With r²SCAN ΔSCF on r²SCAN+rVV10 geometries, we obtain for an F atom (bonded to Si of the surface; one of 2 alike) of reacted CHF3 (split into CHF (on N) and 2 × F (on Si)) on clean β-Si3N4(0001) surface (adsorbate coverage of 0.67 per nm²) (remark: not checked against measurements; the surface is metastable, as it has a lower form; other products may be lower) a F 1s XPS chemical shift referenced to the F atom bonded to C in the free CHF3 molecule of -3.19 eV, an initial-state contribution to the F 1s core-level shift relative to F bonded to C in gas-phase CHF3 of -1.18 eV and a final-state contribution to the F 1s core-level shift relative to F bonded to C in gas-phase CHF3 of -2.01 eV.
Calculations on K on Ga's site in β-Ga2O3 (space group C2/m) (octahedral Ga site, charge -2, no free-carrier scattering, 1e20 defects/cm³, averaged over directions) with HSE06 (partly with r²SCAN force constants) + T-matrix and Boltzmann transport (remark: the same calculation in r2SCAN missed its lab check on dopants that give free carriers; the defect's scattering is probably a little low) yield a LTC at 300 K with the defect modelled solely by changes in interatomic force constants of 12.7 W m⁻¹ K⁻¹.
Calculations on a 1T-CdCl2 bilayer in the AA (AbC AbC) configuration (anion positions in capital letters, lowest atomic plane first) with optB86b-vdW (remark: not checked against measurements) yield a VBM relative to the vacuum level above of -8.056 eV and a CBM energy referenced to the top-surface vacuum level of -4.363 eV.
With rev-vdW-DF2, we obtain for ClF3 adsorbed on θ-TaN(0001), with a full layer of NH in the places of the next N (coverage 1.12 per nm², reacted: split into F2Cl (unbound) and HF (with H from the surface, unbound), 1 Cl-F bond opened) (remark: an idealized termination) a shortest F(adsorbate)-H(surface) bond length of 1.00 Å.
Calculations on one impact of a neutral 50 eV Ar atom on bare Ge(100), with buckled dimers (p(2×2)) (incident along the normal, aimed at a point 0.1 Å from the middle of the widest gap between the top atoms, on a line that passes 1.88 Å from Ge 1.6 Å below the top and 0.26 Å from Ge 3.0 Å below the top, slab at 0 K, depths below the host's highest atom, negative above it) with r²SCAN molecular dynamics (remark: one trajectory, not a mean) yield a potential energy change at 0.8 fs of -0.03 eV, a potential energy change at 5 fs of 0.00 eV, a potential energy change at 9.2 fs of 0.19 eV, a potential energy change at 13.4 fs of 0.95 eV, a potential energy change at 17.7 fs of 3.44 eV and a potential energy change at 22.1 fs of 9.88 eV.
Calculations on an H atom (of a hydroxyl; nearest O at 0.997 and 1.71 Å; its O has Ga at 1.86 Å (which has 5 O), Ga at 1.94 Å (5 O)) at interstitial H (charge +1; as a hydroxyl; nearest metals Ga at 2.3 Å, Ga at 2.3 Å, Ga at 2.5 Å, Ga at 3.3 Å and Ga at 3.3 Å) in amorphous Ga-Zn mixed oxide with a molar Ga-to-Zn ratio of 5:1 with r2SCAN (remark: such values missed their lab check, which had only other elements; a learned potential made the glass) yield a C_Q(²H) of 0.198 MHz and an EFG asymmetry parameter η of 0.19.
Calculations on the aqueous cleavage of the Si-Si bond of SiH(OH)-Si on an edge of a ten-atom cage cut from silicon and capped with H, as on a (100) face (a cluster model of silicon) by acid hydrolysis with H3O⁺ (extra explicit waters: 3, etchant: 1 M, mechanism: direct (no adduct), path: alternative to the lowest found) with ωB97M-V/C-PCM//B3LYP-D4 (remark: this method missed its lab check; probably too high, as the hydronium must stay beside the bond) yield a Δ‡G at 25 °C (greatest increase from the reactants or any preceding local minimum) of 158.1 kJ mol⁻¹.
Calculations on a surface O atom (bonded to H, and to C of the adsorbate; donating an H bond to F; 2.4 Å above the adsorbate-free surface's top heavy atom) beside reacted CF2 (split into CHFO (with OH from the slab, with no bond to the surface) and F (on Mg)) on hydroxylated MgO(111), with 13.1 bridging OH per nm² (coverage 1.09 per nm²) with r²SCAN ΔSCF on r²SCAN+rVV10 geometries (remark: its lab check passed, but had no case like this; other products may be lower; less sure, as electrons probably drifted into a level that the hole pulls down) yield an EB(O 1s) (adsorbate-free surface E_vac = 0, calibrated to one experimental line) of 537.81 eV, an O 1s CLS relative to the substrate component of 5.58 eV and a relaxation contribution to the O 1s chemical shift with respect to the substrate peak of 1.00 eV.
Calculations on reacted BF3 (split into BF2 (on Al and N) and F (on Al)) on clean AlN(10-10) (adsorbate coverage of 1.08 per nm²) with r²SCAN on r²SCAN+rVV10 geometries (remark: other products may be lower) yield a vacuum-level shift upon adsorption (vs. the adsorbate-free surface) of 0.69 eV.
Calculations on a single W adatom on Pt(111) under 1.5% of biaxial compression with transition-state theory on RPBE with r²SCAN+rVV10's prefactor (remark: not checked against measurements) yield an adatom hop rate per path along the easy diffusion direction at 25 °C of 1.6e+08 s⁻¹, an adatom hop rate per path along the easy diffusion direction at 100 °C of 1.2e+09 s⁻¹, an adatom hop rate per path along the easy diffusion direction at 250 °C of 1.3e+10 s⁻¹ and an adatom hop rate per path along the easy diffusion direction at 400 °C of 4.7e+10 s⁻¹.
Calculations on an O vacancy decorated with NH near the interface of amorphous Al2O3 on amorphous SiO2 (depth in a-Al2O3 = 0.6 Å, relative to interface 1) with HSE06 (remark: one site in one model; not checked against measurements) yield an E_bind (>0 = bound) relative to free NH•, charge +1 before and after of 5.12 eV, an E_bind (>0 = bound) relative to free NH•, charge 0 before and after of 5.94 eV, a NH binding energy referenced to the isolated radical (Fermi level at the center of the amorphous Al2O3 bandgap, positive if favorable) of 5.94 eV and an E_bind relative to a free NH radical (Fermi energy at the CBM of amorphous Al2O3, positive for exothermic binding) of 5.94 eV.
Calculations on an ordered monolayer of the alcohol C4H10O (R-OH → RO* + H*, R = butyl, H* on a surface anion) on clean rutile GeO2 (110) surface (packing density 3.74 molecules/nm², 2 per supercell) with optB88-vdW on rev-vdW-DF2 geometries (remark: not checked against measurements; sensitive to the slab's thickness; protons moved, so the layer isn't quite the equation's product) yield a SAM formation energy per molecule vs the unfunctionalized surface and gas-phase precursor (negative if exothermic) of -1.91 eV.
With optB88-vdW on rev-vdW-DF2 geometries, we obtain for an ordered monolayer of the phosphonic acid C11H25O3P (R-PO(OH)2 → RPO3H* + ½ H2, R = undecyl) on bare Ir(111) (4.49 molecules per nm², 2 per cell) (remark: this kind of calculation missed its lab check; such changes were mostly too negative; noisy by about 0.05 eV) a work function change upon coating of -2.08 eV.
With DD-PBE0 on HSE06 geometries, we obtain for Cl on O's site next to Ga on Zr's site in monoclinic ZrO2 (space group P21/c) (charge -1, spin 1/2, on the O site with 3 Zr at a mean 2.09 Å, about C1 symmetry, nucleus: Zr with 7 O at 2.05 to 2.30 Å, 5.64 Å from the atom with the most spin) (remark: hardly checked against measurements for such a metal; this charge is never the stable one; much of the isotropic part may be the PAW potential's error; the isotropic part is numerically unsure by about 3 MHz; the orbital term is left out, and may be large; the isotropic part lacks core polarization) an isotropic ⁹¹Zr HFCC of -6.43 MHz.
Calculations on the 15 O atoms (those within 4 Å of the defect) at an O vacancy holding one H (charge -1; as H on metal; the missing O was bonded to 2 In and 1 Zn; nearest metals In at 1.8 Å, In at 1.9 Å, Zn at 2.2 Å, Ga at 2.8 Å and Ga at 3.0 Å) in amorphous InGaZnO4 (a-InGaZnO4) with r2SCAN (remark: not checked against measurements; a learned potential made the glass; the structure isn't a minimum in HSE06; it may ionize in a larger cell; metals trap two of the electrons, and in HSE06 such forms are almost never as stable as charge +1; without the cell's charged background, about 0.2 eV higher per unit of positive charge) yield a mean initial-state chemical shift in O 1s binding energy with respect to the same sites in the defect-free host of -0.10 eV.
With rev-vdW-DF2, we obtain for interstitial boron in the subsurface region of stepped Rh(211) (1.4 B atoms/nm², lowest-energy site within 2.15 Å below the surface) a maximum host-atom displacement of 0.28 Å and a host deformation energy of 0.87 eV.